Calculated properties

* SrZrO3–BaZrO3 perovskite superlattice with (001) orientation, P21/m phase, 1/1 cation-layer periodicity, no external stress: r2SCAN+rVV10 (remark: not checked against measurements; its symmetry isn't settled) average Sr bond length 2.773 Å, shortest Sr–ligand distance 2.595 Å, effective CN of Sr atoms 9.2, maximum atomic displacement of Sr relative to its ideal position 0.07 Å, average Ba bond length 2.888 Å, shortest Ba–ligand distance 2.649 Å